When C2/m TaAs2(10-1) on F-43m AlP(110) is calculated with r2SCAN+rVV10 with HSE06 band edges (remark: this method failed a lab check: a barrier's change between two metals on one substrate), the electron Schottky barrier is 0.73 eV and the hole Schottky barrier is 1.53 eV. When half-Heusler HoNiSb(110)/tetragonal NbO2(100) is calculated with r2SCAN+rVV10 with HSE06 band edges (remark: 4f levels left out), the valence band discontinuity ΔE_v (positive if higher in HoNiSb) is 0.91 eV and the conduction band discontinuity ΔE_c (positive if higher in HoNiSb) is -0.19 eV.